| formula | case | functional | remark | adsorption energy of the reacted state relative to the gas-phase molecule (negative if exothermic) [eV] |
|---|---|---|---|---|
| SiI₄ adsorbed on clean cubic TaN(100) (distorted) | coverage 0.65 per nm², reacted: split into SiI2 (on Ta) and 2 × I (on Ta), 2 I-Si bonds opened | rev-vdW-DF2 | the same calculation in r2SCAN+rVV10 missed its lab check; the thin slab distorts; the surface is metastable, as it has a lower form; other products may be lower | -5.16 |
| XeF₂ on the bare Y₂O₃(111) surface, bixbyite structure | coverage 0.52 per nm², reacted: split into Xe (on Y) and 2 × F (on Y), 2 Xe-F bonds opened | RPBE-D3//r2SCAN+rVV10 | not checked against measurements; other products may be lower | -3.94 |
| WF₆/hydroxylated MgO(111) with 13.1 bridging OH nm⁻² | coverage 1.09 per nm², reacted: split into WOF5 (with O from the surface, unbound) and F (on Mg), 1 W-F bond opened | ωB97M-V//r2SCAN+rVV10 | not checked against measurements; other products may be lower | -2.27 |
| AlMe2(OiPr) adsorbed on Si(111), with one Cl on each top Si atom | coverage 0.87 per nm², reacted: split into AlC4H10OCl (with Cl from the surface, unbound) and CH3 (on Si), 1 Al-C bond opened | HSE06-D3//r2SCAN+rVV10 | not checked against measurements; counts from the monomer, though the vapour can be largely dimers; other products may be lower | -1.52 |
| OH adsorbate on NH₂/NH-terminated β-Si₃N₄(101̄0) (4.5 NH₂ nm⁻², 4.5 NH nm⁻²) | coverage 0.76 per nm², reacted: OH2 (with H from the surface, unbound) | ωB97M-V//r2SCAN+rVV10 | not checked against measurements; other products may be lower | -1.17 |
| Br₂ on clean monoclinic ZrO₂(1̄11) | coverage 0.75 per nm², reacted: split into Br (on Zr) and Br (on O and Zr), 1 Br-Br bond opened | HSE06-D3//r2SCAN+rVV10 | not checked against measurements; other products may be lower | -1.23 |
| InMe3 adsorbed on α-cristobalite SiO2(101) with 4.9 OCH3 per nm² | coverage 0.61 per nm², reacted: split into InC2H6 (on O) and C2H6 (with CH3 from the surface, unbound), 1 In-C bond opened | rev-vdW-DF2//r2SCAN+rVV10 | not checked against measurements; other products may be lower | -2.10 |
| NH₂ on GaAs(110) with full OH coverage of the top Ga atoms and full H coverage of the top As atoms (one per atom) | coverage 0.74 per nm², reacted: NH3 (with H from the surface, unbound) | ωB97M-V//r2SCAN+rVV10 | not checked against measurements; the surface is metastable, as it has a lower form; other products may be lower | -2.14 |